DFT results

With PBEsol on HSE06 geometries, we obtain for S on Si's site next to interstitial O in diamond cubic Si (space group Fd-3m) (charge +1, spin 1/2, about C1 symmetry, nucleus: Si with 4 Si at 2.35 to 2.36 Å, 5.75 Å from the atom with the most spin) a Voronoi spin population of the atom of 0.016 electrons.

Calculations on a H interstitial defect neighboring a H interstitial defect in monoclinic HfO2 (charge +1, spin 1/2, about C1 symmetry, nucleus: Hf with 7 O at 2.06 to 2.25 Å, 3.2 Å from the atom with the most spin) with DD-PBE0 on HSE06 geometries (remark: this charge is never the stable one) yield a Voronoi spin population of the atom of 0.153 electrons.

With HSE06, we obtain for Ge on Si's site next to interstitial F in α-quartz SiO2 (space group P3221) (charge 0, spin 1/2, about C1 symmetry, nucleus: Si with 4 O at 1.60 to 1.67 Å, 1.67 Å from the atom with the most spin) (remark: HSE06, which gave the structure, may spread the hole too far) a Voronoi spin population of the atom of -0.005 electrons, a PAW-sphere s spin population of the atom of -0.003 electrons, a p contribution to the site's PAW-sphere spin magnetisation of -0.007 electrons and a N_d↑ − N_d↓ in the atom's PAW sphere of 0.002 electrons.

With HSE06, we obtain for C on O's site next to N on O's site in α-Al2O3 (space group R-3c) (charge +2, spin 1/2, about C1 symmetry, nucleus: Al with 5 O at 1.86 to 2.00 Å and 1 N at 1.96 Å, 2.86 Å from the atom with the most spin) a Voronoi spin population of the atom of 0.011 electrons, a PAW-sphere s spin population of the atom of 0.003 electrons, a p contribution to the site's PAW-sphere spin magnetisation of 0.004 electrons and a N_d↑ − N_d↓ in the atom's PAW sphere of 0.002 electrons.

With PBEsol on HSE06 geometries, we obtain for a C interstitial defect in beta-Si3N4 (charge 0, spin 1, about Cs symmetry, nucleus: Si with 4 N at 1.72 to 1.74 Å, 3.3 Å from the atom with the most spin, mean of 2 alike) a Voronoi spin population of the atom of 0.002 electrons.

With r²SCAN on HSE06 geometries, we obtain for interstitial Fe in 4H-SiC (space group P63mc) (4H polytype, charge -1, spin 1/2, about C1 symmetry, nucleus: Si with 4 C at 1.87 to 1.95 Å and 1 Fe at 2.25 Å, 2.25 Å from the atom with the most spin) a Voronoi spin population of the atom of -0.006 electrons.

Calculations on an In vacancy defect neighboring F at the O position in cubic In2O3 (charge -1, spin 1/2, on the In site with 6 O at a mean 2.19 Å, about C1 symmetry, nucleus: In with 6 O at 2.05 to 2.28 Å, 2.28 Å from the atom with the most spin) with PBEsol on HSE06 geometries (remark: this charge is never the stable one) yield a Voronoi spin population of the atom of -0.005 electrons.